First-principles data

Formula & Space group & System & Theory & Remark & Result \\
\hline
interstitial B atom in the vicinity of the a-SiO2/a-InGaZnO4 interface & - & 0.6 Å deep in the amorphous SiO2 measured from interface #2, number of O bonds 3 for charge +3 e and 3 for charge +1 e & r2SCAN meta-GGA & one site in one model; shallow levels aren't counted; includes a wider rearrangement of the stack; the defect moves or rebonds away from this site & stable charge state q for any EF in the a-InGaZnO4 gap 3 e \\
the reaction CH2NC* → CH2* + CN* on Si-terminated Mo5Si3(110) & - & - & RPBE//rev-vdW-DF2 & - & forward barrier Ea,fwd, referenced to the adsorbed reactant 1.40 eV \\
alpha-aluminium oxide & #167 & Cl-F pair (Cl_O–F_O), charge -1, spin 1/2, about C1 symmetry, nucleus: Al with 5 O at 1.83 to 2.14 Å, 2.48 Å from the atom with the most spin & PBEsol on HSE06 geometries & this charge is never the stable one; the isotropic part lacks core polarization & ²⁷Al isotropic hyperfine coupling constant 394 MHz; ²⁷Al anisotropic hyperfine constant b (A∥ = a + 2b) 14.8 MHz \\
reaction Al(CH3CH(CH2)CH3)3* → Al(CH3CH(CH2)CH3)2* + CH3CH(CH2)CH3* on Al/Sc-terminated Al3Sc(111) precovered with 5.4 I per nm² & - & cell cross-section 2.03 nm^2 & RPBE//rev-vdW-DF2 & the saddle has no imaginary mode on a rigid slab; the reactant is unbound in this method, so this means little & forward barrier Ea,fwd, referenced to the adsorbed reactant 1.61 eV \\
ordered Hf0.5Zr0.5O2 & #7 & Sc-Ti pair (Sc_Hf–Ti_Hf), polar orthorhombic phase, Hf and Zr in alternate (001) planes, charge 0, spin 1/2, about C1 symmetry, nucleus: Zr with 7 O at 2.03 to 2.26 Å, 3.16 Å from the atom with the most spin & DD-PBE0 on HSE06 geometries & not checked against measurements; a lower, rearranged state exists & quadrupolar coupling constant of ⁹¹Zr -36.0 MHz \\
reaction WOF4(g) + H2(g) + 4/3 NH3(g) → W(s) + 2/3 N2(g) + H2O(g) + 4 HF(g) & - & - & ωB97M-V with measured sublimation enthalpies & this method missed its lab check & ΔHr at 298 K 1.99 eV \\
gaseous AlMe2(nPr) & - & name: dimethyl(propyl)aluminium & binary-encounter-Bethe (BEB) theory on G0W0 levels//ωB97X-D3(BJ) & not checked against measurements & electron energy at the peak of the ionisation cross section 68 eV \\
a-InGaZnO (In:Ga:Zn = 3:2:1) & - & In atom (bonded to 6 O; 3.95 Å from the defect) at an O vacancy holding one H (charge +1; as H on metal; the missing O was bonded to 1 In, 1 Ga and 1 Zn; nearest metals Ga at 1.8 Å, In at 2.1 Å, Zn at 2.3 Å, Ga at 3.1 Å and In at 3.7 Å) & r2SCAN meta-GGA & not checked against measurements; a learned potential made the glass; without the cell's charged background, about 0.2 eV higher per unit of positive charge; with the core hole its sign may differ & initial-state contribution to the In 1s binding energy shift from the average over In atoms in the defect-free film -0.16 eV; defect-induced initial-state shift in the In 1s binding energy of the same atom 0.01 eV \\
single P atom on free-standing monolayer 1H-MoS2 with two S vacancies, one per face, as close together as possible & - & landing-site geometry & r²SCAN+rVV10 & - & distance from the centre plane of the sheet 1.46 Å; P Bader charge -0.49 e; P magnetic moment integrated in the PAW sphere 0.17 μ_B; minimum P(guest)–Mo(sheet) distance 2.34 Å; maximal single-atom displacement in the host sheet 0.23 Å; M_tot (spin) 1 μ_B \\
gas-phase dissociation InCl2(NEtMe) → InCl(NEtMe) + Cl & - & - & CCSD(T)//ωB97X-D3(BJ) & not checked against measurements & D_0 3.75 eV \\
monoclinic HfO2 & P21/c & Si on Hf's site next to interstitial Li, charge 0, spin 1/2, about C1 symmetry, nucleus: O with 1 Li at 2.04 Å and 3 Hf at 2.10 to 2.15 Å, 2.87 Å from the atom with the most spin & HSE06 hybrid DFT & this charge is never the stable one & ¹⁷O HFC principal value Aii (lowest in magnitude) -28.6 MHz; principal component of A(¹⁷O) with the second-largest magnitude -28.8 MHz; principal component of A(¹⁷O) with the largest absolute value -43.9 MHz; core-polarisation term of the isotropic ¹⁷O HFCC 3.54 MHz \\
Ta2N & P-3m1 & free-standing 1.08 nm diameter [2-1-10] nanowire, 21 atoms per repeat, as Ta14N7, 300 K, current along the wire, by projection on atomic spheres & r2SCAN meta-GGA & magnetic here, unlike the bulk, perhaps spuriously & ballistic conductance projected onto the under-coordinated atoms, normalised to the total 32.0 % \\
tantalum monocarbide & #225 & vacancy-mediated migration of Be, substitutional on the Ta site, paired with V_Ta & PBEsol on r²SCAN geometries & not checked against measurements; the lowest pair isn't fully relaxed; activation energies built on it missed their lab check & activation energy for migration in three dimensions 4.32 eV; E_saddle,max (solute hops) − E_min (solute–vacancy pair) 4.32 eV \\
low-density amorphous structure of InGaZnO4 at 4.75 grams per cubic centimetre & - & In atom (with a share of the trapped electrons; neighbours O at 2.11, 2.13 and 2.13 Å; nearest metal Ga at 2.63 Å; 1.46 Å from the defect) at an O vacancy (charge 0; the missing O was bonded to 2 In and 1 Ga; nearest metals In at 1.5 Å, Ga at 1.7 Å, Zn at 2.5 Å, In at 2.7 Å and Ga at 3.0 Å) & r2SCAN meta-GGA & not checked against measurements; a learned potential made the glass; includes a lasting rearrangement of the glass; with the core hole its sign may differ & initial-state contribution to the In 1s binding energy shift from the average over In atoms in the defect-free film 0.40 eV; defect-induced initial-state shift in the In 1s binding energy of the same atom 0.72 eV \\
BN & F-43m & O on N's site next to S on N's site, charge +1, spin 1/2, about Cs symmetry, nucleus: N with 4 B at 1.53 to 1.58 Å, 4.0 Å from the atom with the most spin & r²SCAN on HSE06 geometries & this charge is never the stable one & local spin population from Voronoi analysis 0.013 electrons \\
dissociation of adsorbed H2O into adsorbed OH and H on Ir(211) at an EtCp precoverage of 1.6 nm⁻² & - & cell cross-section 1.82 nm^2 & harmonic transition-state theory on r²SCAN+rVV10//rev-vdW-DF2 & the same calculation in rev-vdW-DF2 missed its lab check on clean surfaces' barriers; any barrier to entering the layer is left out & log10 of the reactive sticking probability at 300 °C, assuming no blocking by the layer -0.2 \\